DFT results

[GGA-PBEsol] tetragonal Ag2CuAl2 [I4/mmm]: mass density = 7.455 g/cm³, mean nearest-neighbor separation = 2.642 Å, a = 2.890 Å, c-axis length = 17.77 Å, average Ag-site bond length (8 nearest neighbors) = 2.820 Å
[GGA-PBE] orthorhombic AgNaSe [Pnma]: mass density = 5.294 g/cm³, mean nearest-neighbor separation = 2.832 Å, a = 7.401 Å, b = 4.335 Å, c-axis length = 8.205 Å, average Na-site bond length (14 nearest neighbors) = 3.343 Å
[GGA-PBE] rhombohedral CSnO4 [R-3m], under 8 GPa: mass density = 3.381 g/cm³, mean nearest-neighbor separation = 1.613 Å, average Sn-site bond length (4 nearest neighbors) = 1.944 Å
[GGA-PBEsol] GaTaC2 [P63mc]: mass density = 8.687 g/cm³, mean nearest-neighbor separation = 2.024 Å, a = 3.440 Å, c-axis length = 10.25 Å, average Ta-site bond length (4 nearest neighbors) = 2.043 Å
[GGA-PBE] HfZrSi2O8 [Pm]: mass density = 6.014 g/cm³, mean nearest-neighbor separation = 1.873 Å, a = 4.501 Å, b = 3.016 Å, c-axis length = 9.229 Å, lattice angle β of the conventional cell = 90.03 °
[GGA-PBEsol] rhombohedral Au2I3 [R-3c]: mass density = 8.568 g/cm³, mean nearest-neighbor separation = 2.891 Å, a = 7.219 Å, c-axis length = 19.96 Å, average Au-site bond length (6 nearest neighbors) = 2.912 Å
[GGA-PBEsol] Pd2GeSi [P4mm]: mass density = 8.876 g/cm³, mean nearest-neighbor separation = 2.510 Å, a = 3.395 Å, c-axis length = 5.088 Å, average Pd-site bond length (10 nearest neighbors) = 2.700 Å
[GGA-PBE] rhombohedral In3GaO6 [R3]: mass density = 6.827 g/cm³, mean nearest-neighbor separation = 2.077 Å, a = 5.455 Å, c-axis length = 14.45 Å, average Ga-site bond length (6 nearest neighbors) = 2.057 Å
[GGA-PBEsol] MoW3 [Fm-3m], +2% biaxial strain in the (001) plane: mass density = 16.84 g/cm³, mean nearest-neighbor separation = 2.748 Å, minimum first-shell distance around Mo = 2.748 Å, longest Mo bond length in the first coordination shell = 2.748 Å, strain perpendicular to the (001) plane = -1.463 %
[GGA-PBE] hexagonal PrAuCd [P6_3/mmc]: mass density = 10.23 g/cm³, mean nearest-neighbor separation = 3.009 Å, a = 4.930 Å, c-axis length = 6.945 Å, average Cd-site bond length (3 nearest neighbors) = 2.846 Å
[r²SCAN] tetragonal Sb2O3 [P4_2/mcm]: mass density = 6.609 g/cm³, mean nearest-neighbor separation = 2.267 Å, a = 5.225 Å, c-axis length = 5.365 Å, average Sb-site bond length (6 nearest neighbors) = 2.274 Å [expt.: Sb2O3 (phase not stated): density 5.6 g/cm³]
[GGA-PBE] monoclinic Al2S3 [Cc]: mass density = 2.215 g/cm³, mean nearest-neighbor separation = 2.238 Å, a = 11.43 Å, b = 6.540 Å, c-axis length = 7.067 Å, lattice angle β of the conventional cell = 121.6 ° [expt.: Al2S3 (wurtzite): density 2550 kg/m³, or 2.55 g/cm³]
[GGA-PBE] monoclinic Na2H2NI [Pm]: mass density = 2.966 g/cm³, mean nearest-neighbor separation = 1.890 Å, a = 4.441 Å, b = 3.320 Å, c-axis length = 7.174 Å, lattice angle β of the conventional cell = 90.19 °
[PBE+D3(BJ)] LuScO2I2 [P4mm]: mass density = 6.565 g/cm³, mean nearest-neighbor separation = 2.509 Å, a = 3.768 Å, c-axis length = 9.009 Å, average distance from the I site to the atoms in its nearest-neighbour shell = 3.579 Å
[GGA-PBEsol] Hf2VN3 [Immm], spins alternating (110) planes: mass density = 11.74 g/cm³, mean nearest-neighbor separation = 2.175 Å
[GGA-PBE] trigonal MgSn5O6 [P3m1]: mass density = 4.787 g/cm³, mean nearest-neighbor separation = 2.161 Å, a = 3.374 Å, c-axis length = 25.12 Å, average Sn-site bond length (4 nearest neighbors) = 2.495 Å